First-principles data

- ordered W0.5Mo0.5GeSi (Amm2, orthorhombic): r²SCAN volume 14.2 Å³/atom
- WMoAl2 (P4mm), neutral W vacancy, 32-atom cell: r²SCAN mean outward shift of the defect site's first shell of neighbours -0.029 Å, largest shift of a host atom 0.137 Å
- ordered Zn0.75Cd0.25S (Pm, monoclinic): SevenNet-l3i5 (machine-learned potential) energy of mixing from CdS and ZnS in the R3m structure 15.11 meV/atom
- Pt5Ag6, thin (100)-oriented layer, around 9 Å thick, {211} surface in the parent cubic setting, substitutional Ni on the outermost Pt sites: HSE06 net moment 0.19 μB/atom
- MgVO3 (Cmcm): HLE17 calculated widest gap near the Fermi level 2.155 eV, calculated gap between filled and empty levels 2.155 eV
- 1T-titanium(IV) selenide, C substituting for Se (CSe), 1 of 18 replaced: r²SCAN+D3(BJ) density of states within about 0.4 eV of the Fermi level 0.248 states/eV per atom
- Ta2Nb5 (C2/m, monoclinic), Sn substituting for Nb (SnNb) (next to 9 Nb and 5 Ta), 1 of 20 replaced: HSE06 (remark: doubtful) substitution energy -0.77 eV
- ScNiSi3(100) surface (Cmmm, orthorhombic), 3.8-Å-thick slab: r²SCAN+rVV10 surface energy 1.79 J/m2